First-principles data

monoclinic zirconia in P21/c, Nb-on-Zr substitution, net spin 0 μB at charge +1 and 1 μB at charge 0; HISS (remark: the host also self-traps holes; such values missed their lab check); PL band width W(0 K) for hole capture by the 0 state: 0.61 eV
HZO (HfZrO4) in Pc, N-on-O substitution, on the O site with 2 Hf + 1 Zr neighbours at a mean 2.11 Å, net spin 1 μB at charge 0 and 0 μB at charge -1, in a metastable form at charge -1; HISS (remark: one charge is never the lowest (negative U); such values missed their lab check); FWHM at 0 K of the luminescence from electron capture by a centre of charge 0: 0.55 eV
ferroelectric orthorhombic hafnium oxide, C-on-O substitution, on the O site with 4 Hf neighbours at a mean 2.18 Å, net spin 0 μB at charge +4 and 1 μB at charge +3, in a metastable form at charge +3; HISS (remark: it has rearranged away from the named sites; such values missed their lab check); PL band width W(0 K) for hole capture by the +3 state: 0.49 eV
magnesium oxide (MgO) in Fm-3m, Zr-on-Mg substitution, net spin 1 μB at charge +1 and 2 μB at charge 0; DD-r2SCAN (remark: such values missed their lab check); PL band width W(0 K) for hole capture by the 0 state: 0.76 eV
α-alumina, W-on-Al substitution, net spin 2 μB at charge -1 and 1 μB at charge -2; hybrid DFT (HSE06) (remark: one charge is never the lowest (negative U); a lower state was found; such values missed their lab check); PL band width W(0 K) for hole capture by the -2 state: 0.62 eV
4H-silicon carbide in P63mc, complex of a Mg-on-Si substitution and a Ti-on-Si substitution, on the quasi-cubic site of Si and the quasi-cubic site of Si, net spin 2 μB at charge 0 and 1 μB at charge -1; DFT (r2SCAN) (remark: the spin is unsure; such values missed their lab check); FWHM at 0 K of the luminescence from electron capture by a centre of charge 0: 0.33 eV
C in Fd-3m, O on C's site, net spin 0 μB at charge 0 and 1 μB at charge -1; hybrid DFT (HSE06) (remark: the spin is unsure; may be a broken-symmetry spin state; such values missed their lab check); FWHM at 0 K of the luminescence from electron capture by a centre of charge 0: 0.14 eV; PL band width W(0 K) for hole capture by the -1 state: 0.27 eV
alpha-gallium nitride, complex of a Li-on-Ga substitution and a Zn-on-Ga substitution, net spin 1 μB at charge -2 and 0 μB at charge -3; HISS (remark: the pair isn't bound at some charges; such values missed their lab check); FWHM at 0 K of the luminescence from electron capture by a centre of charge -2: 0.48 eV; PL band width W(0 K) for hole capture by the -3 state: 0.44 eV
diamond-cubic Ge in Fd-3m, B on Ge's site next to N on Ge's site, net spin 0 μB at charge 0 and 1 μB at charge -1; hybrid DFT (HSE06) (remark: the pair isn't bound at some charges; such values missed their lab check); FWHM at 0 K of the luminescence from electron capture by a centre of charge 0: 0.07 eV; PL band width W(0 K) for hole capture by the -1 state: 0.10 eV
w-aluminum nitride, complex of a Ca-on-Al substitution and a N monovacancy, net spin 0 μB at charge +2 and 1 μB at charge +1; HISS (remark: such values missed their lab check); FWHM at 0 K of the luminescence from electron capture by a centre of charge +2: 0.58 eV; PL band width W(0 K) for hole capture by the +1 state: 0.56 eV
beta-gallium oxide, Ir-on-Ga substitution, on the Ga site with 6 O neighbours at a mean 2.00 Å, net spin 2 μB at charge +2 and 1 μB at charge +1; DD-r2SCAN (remark: the host also self-traps holes; such values missed their lab check); PL band width W(0 K) for hole capture by the +1 state: 0.51 eV
hexagonal lanthanum oxide, Sn-on-La substitution, net spin 1 μB at charge -2 and 0 μB at charge -3; HISS (remark: one charge is never the lowest (negative U); the same atoms are lower as another defect; the host also self-traps holes; such values missed their lab check); PL band width W(0 K) for hole capture by the -3 state: 0.41 eV